Compound; Space group; Theory; Remark; Result
Pb5STe4; R-3m; PBEsol; -; "onset of strong absorption (10 per μm) 1.267 eV; reflectance at 589 nm 69.97 %; refractive index at 589 nm 6.221; extinction coefficient at 589 nm 5.543; refractive index at 193 nm 1.272; extinction coefficient at 193 nm 1.619"
C8H4N2; P21/c; HSE06+D3; doubtful; hole mass (harmonic mean over directions) 2.214 m_e
Ge1 O8 Pb1 Zn4; C2/m; HSE06; -; mean distance from the Pb site to its 6 nearest neighbours 2.146 Å
CI4; I-42m; rVV10; -; "onset of strong absorption (10 per μm) 1.563 eV; reflectance at 589 nm 27.83 %; refractive index at 589 nm 2.885; extinction coefficient at 589 nm 0.947; refractive index at 193 nm 2.209; extinction coefficient at 193 nm 0.782"